Calculated properties

PdAu2Zn6 (C2/m) was studied in DFT-r2SCAN, where its elastic stiffness C46 equals -3.4 GPa.
cubic Fr2LiBiBr6 (Fm-3m) was studied in r²SCAN shifted to the HSE06 gap + spin-orbit coupling, where its energy at which direct absorption first reaches 10 per micrometre equals 3.25 eV, its α_direct at λ = 589 nm equals 0.00 per μm and its ideal solar cell efficiency for a 0.5 μm thick absorber with direct absorption only equals 3.2 %.
Within r²SCAN+rVV10, monoclinic Ca2PbMgTe4 (P2/m) is found to have a calculated direct gap Eg,dir with spin-orbit coupling included of 1.92 eV.
orthorhombic CuMgRhO4 (Imma) was studied in r²SCAN+U, where its number of 3d electrons per copper atom in filled states equals 9.2, its occupied Cu 3d band centre relative to EF equals -3.85 eV, its number of 4d electrons per rhodium atom in filled states equals 7.0, its occupied Rh 4d band centre relative to EF equals -3.16 eV, its number of 2p electrons per oxygen atom in filled states equals 5.1 and its occupied O 2p band centre relative to EF equals -3.93 eV.
monoclinic LaY2In3Te6 (C2/m) was studied in DFT-HSE06, where its calculated band gap equals 0.3 eV.
orthorhombic SrPF (Cmcm) was studied in DFT-r2SCAN, where its F-site Vzz equals 0.87 ×10²¹ V/m² and its η of the EFG at F equals 0.11.
Within DFT-r2SCAN, tetragonal Pd7As2Te (I4/mmm) is found to have a spectral position of the reflectivity minimum of 470 nm and a reflectance R(λ_dip) of 41 %.
monoclinic Ba2CuAu6Sn (C2/m) was studied in DFT-r2SCAN, where its average Bader volume of Ba equals 28.3 Å³, its average Bader volume of Cu equals 13.5 Å³, its average Bader volume of Au equals 27.4 Å³ and its average Bader volume of Sn equals 21.6 Å³.
Within DFT-r2SCAN, monoclinic magnesium orthotitanate (Mg2TiO4) (C2) is found to have an electron effective mass at 6° from [10−1] of 4.9 m₀, an electron effective mass at 26° from c* of 13 m₀ and a me* along b of 15 m₀.
Within DFT-HSE06, triclinic lithium bicarbonate (LiHCO3) (P-1) is found to have a calculated band gap of 7.4 eV.
Within DFT-r2SCAN, cubic MgNiCuGa (F-43m) is found to have a calculated band gap of 0.0 eV.
Within r²SCAN+rVV10, monoclinic La5As4Te (C2/m) is found to have an occupied As 4p band centre relative to EF of -2.30 eV, a number of 5s electrons per tellurium atom in filled states of 1.6, an occupied Te 5s band centre relative to EF of -11.84 eV, a number of 5p electrons per tellurium atom in filled states of 4.4 and an occupied Te 5p band centre relative to EF of -3.57 eV.
tetragonal LiYPb2 (P4/mmm) was studied in DFT-r2SCAN, where its average Bader volume of Li equals 4.3 Å³, its average Bader volume of Y equals 18.3 Å³ and its average Bader volume of Pb equals 39.7 Å³.
triclinic CuH2C10O4F12 (P-1) was studied in r²SCAN+rVV10, where its energy above the convex hull equals 209 meV per atom, its cohesive energy of the solid equals 4.92 eV/atom and its volumetric mass density equals 2.45 g/cc.
monoclinic Na3LiZnFeO6 (C2) was studied in r²SCAN+U shifted to the HSE06 gap, where its n (λ = 589 nm, E at 12° to b) equals 1.88, its principal index of refraction at λ = 589 nm with vibration direction 30° from c equals 2.46 and its index of refraction at 589 nm along a principal axis tilted 48° from a equals 2.93.
Within DFT-r2SCAN, tetragonal Ca2IrAu3Ga4 (P-4m2) is found to have a bulk modulus B of 100 GPa.
Within r²SCAN+rVV10, monoclinic BaCaGeS4 (P2_1/m) is found to have an electron effective mass of 0.88 m₀.
Within DFT-r2SCAN, tetragonal Ba2LaNb5O15 (P4/mbm) is found to have a DOS at EF of 0.15 per eV per atom.
Within DFT-r2SCAN, tetragonal V4Mn3Rh (P4/mmm) is found to have an optical absorption per unit volume of a small spherical particle in water between 400 and 700 nm of 13 μm²/μm³ and an optical absorption per unit volume of a small spherical particle in water between 700 and 1350 nm of 5.0 μm²/μm³.
Cs2TaI2Br4 (I4/mmm) was studied in r²SCAN+rVV10, where its spontaneous magnetization equals 0.035 T.
rhombohedral Mg4PtAu2 (R-3m) was studied in DFT-r2SCAN, where its bulk modulus B equals 83 GPa.
Within DFT-r2SCAN, tetragonal Ti2FeNiIr2Ga2 (P-4m2) (remark: metallic, and in good metals electrons carry most of the heat) is found to have a ratio of bulk to shear moduli (K/G) of 3.49, a longitudinal speed of sound of 4.95 km/s, a S-wave velocity VS of 2.25 km/s, a Debye sound velocity vD of 2.54 km/s, a Debye temperature of 317 K and an amorphous limit of the lattice thermal conductivity of 0.93 W/mK.
Within DFT-r2SCAN, orthorhombic CoNi14Rh (Amm2) is found to have a Fermi-level DOS projected onto Co 3d orbitals (per eV per Co atom) of 0.98, a Fermi-level DOS projected onto Ni 3d orbitals (per eV per Ni atom) of 1.06 and a Fermi-level DOS projected onto Rh 4d orbitals (per eV per Rh atom) of 0.60.
Within DFT-r2SCAN, monoclinic Sc3CoBi (P2_1/m) is found to have a formation energy from the elements of -0.4 eV/atom.
Within DFT-r2SCAN, orthorhombic VMoCoPt (Pmmm) is found to have an optical absorption per unit volume of a small spherical particle in water between 400 and 700 nm of 8.6 μm²/μm³ and an optical absorption per unit volume of a small spherical particle in water between 700 and 1350 nm of 3.1 μm²/μm³.
rhombohedral Rb3NaMnCl6 (R-3m) was studied in r²SCAN+U+rVV10, where its calculated smallest direct gap equals 4.25 eV.
Within r²SCAN shifted to the HSE06 gap, monoclinic Li2PbGeSe4 (Cm) is found to have a calculated absorption threshold measured from the band-gap energy of 0.34 eV, an energy at which direct absorption first reaches 10 per micrometre of 2.89 eV, an α_direct at λ = 589 nm of 0.00 per μm and an ideal solar cell efficiency for a 0.5 μm thick absorber with direct absorption only of 7.6 %.
Mg3Rh2ZnIn3 (P-62m) was studied in DFT-r2SCAN, where its unscreened free-electron (Drude) plasma energy equals 4.93 eV, its minimum unscreened ħω_p over polarizations equals 4.74 eV, its energy of the lowest-lying plasmon equals 12.57 eV, its −ε′/ε″ (633 nm) equals 0.58, its solar-weighted absorptance of an optically thick sample equals 31 % and its T_lum (film thickness 10 nm) equals 28 %.
Within DFT-r2SCAN, monoclinic Na2PdPb (C2/m) is found to have a Pd–Pb nearest-neighbor distance of 2.73 Å and a Na–Pd nearest-neighbor distance of 2.88 Å.
rhombohedral Ti2AlC (R-3m) was studied in DFT-r2SCAN, where its ε″ (interband, 0.5 eV) equals 33, its ε″ (interband, 0.75 eV) equals 35, its ε″ (interband, 1 eV) equals 27, its ε″ (interband, 1.25 eV) equals 19, its ε″ (interband, 1.5 eV) equals 19 and its ε″ (interband, 2 eV) equals 21.
Within DFT-r2SCAN, Ca2Ga3Ge (Pmm2) (remark: metallic, and in good metals electrons carry most of the heat) is found to have a ratio of bulk to shear moduli (K/G) of 1.29, a longitudinal speed of sound of 5.06 km/s, a S-wave velocity VS of 3.12 km/s, a Debye sound velocity vD of 3.44 km/s, a Debye temperature of 362 K and an amorphous limit of the lattice thermal conductivity of 0.79 W/mK.
Within DFT-r2SCAN, orthorhombic PdPt14Al (Amm2) is found to have a ρ × λ (worst axis) of 17.5 ×10⁻¹⁶ Ω m².